At the r²SCAN+rVV10 level, Tl2Ce2PaS6 (C2/m) shows a magnetization of 0.11 T. According to r²SCAN+U, SrMn3As3O12 (Imma) has a dNN(As–O) of 1.67 Å, a dNN(Mn–O) of 1.95 Å and a dNN(Sr–O) of 2.64 Å. At the r²SCAN+rVV10 level, C26H46Si2 (P-1) shows a dNN(C–H) of 1.09 Å, a minimum C–C interatomic distance of 1.22 Å and a dNN(Si–C) of 1.83 Å. At the r²SCAN+U level, Pu2KF6 (I4/mmm) shows a CIE 1976 lightness of 35, an a* of -8, a b* coordinate in CIELAB colour space of 1 and a chroma C* of 8. At the r²SCAN level, NiAs-type NbS (P63/mmc) shows a mean atoms-in-molecules (AIM) charge on Nb of 1.34 e and a mean atoms-in-molecules (AIM) charge on S of -1.34 e. At the r²SCAN level, Ag2F3 (C2/c) shows a bulk modulus of 53 GPa. According to r²SCAN+U, Mn2SrBa4O9 (P321) has a bulk modulus of 94 GPa. According to r²SCAN, Ga3IrMg2 (P6_3/mmc) has a G-modulus of 49.7 GPa, a Young's modulus of 130 GPa, a Poisson ratio of 0.30, a mass density of 7.62 g/cm^3, a bulk modulus B of 108 GPa and an A^U of 0.26. According to r²SCAN+rVV10, ScSe2 (P-1) has an elastic stiffness C24 of -1.8 GPa, an elastic stiffness C25 of -3.5 GPa, an elastic stiffness C26 of 1.1 GPa, an elastic stiffness C34 of 14.7 GPa, an elastic stiffness C35 of 10.0 GPa and an elastic stiffness C36 of 5.5 GPa. At the r²SCAN level, RhZnCa2O6 (C2/m) shows an energy above the convex hull of 70 meV atom⁻¹, a cohesive energy (E_coh) of 4.70 eV/atom and a mass density of 4.98 g/cm^3. At the r²SCAN+rVV10 shifted to the HSE06 gap level, TiSeO3F2 (P2_1/c) shows an E_onset (direct absorption, α = 1/μm) of 4.46 eV, a calculated onset energy in excess of the band gap Eg of 0.03 eV, an E_onset (direct absorption, α = 10/μm) of 4.82 eV, a 589 nm absorption coefficient due to k-conserving transitions of 0.00 per μm and a maximum theoretical PV efficiency for a 0.5-micrometer-thick absorber (direct absorption only) of 0.0 %. At the r²SCAN level, GaFe3Zr2 (P6_3/mmc) shows a G-modulus of 75.8 GPa, a Young's modulus of 191 GPa, a Poisson ratio of 0.26, a mass density of 7.65 g/cm^3, a bulk modulus B of 134 GPa and an A^U of 0.27. At the r²SCAN level, Mn2TiB4 (Immm) shows a Drude plasma frequency of 3.84 eV, an RMS Fermi velocity of 4.26 ×10⁵ m/s, a figure of merit ρ0λ of 15.1 ×10⁻¹⁶ Ω m², a lowest plasma frequency ωp of 3.33 eV, a largest principal plasma frequency of 4.36 eV and a resistivity scaling figure of merit ρλ for the best axis of 12.0 ×10⁻¹⁶ Ω m². According to r²SCAN, WNb2Ta (P4/mmm) has an optical absorption per unit volume of a small spherical particle in water between 400 and 700 nm of 12 μm²/μm³ and an optical absorption per unit volume of a small spherical particle in water between 700 and 1350 nm of 5.3 μm²/μm³. According to r²SCAN, BeMgH4 (I4_1/amd) has an electron density-of-states effective mass of 1.2 mₑ, an effective conduction band density of states (300 K) of 3.3e+19 cm⁻³, a CB1–CB2 separation of 0.46 eV, an effective hole mass of 0.90 mₑ, a valence-band density-of-states effective mass of 1.5 mₑ and a valence band effective density of states Nv at 300 K of 4.6e+19 cm⁻³. At the r²SCAN level, Pt12Ga3Ge (P4/mmm) shows an optical dielectric constant (real part, 633 nm) of 17 and an imaginary part of the relative permittivity at 633 nm of 45.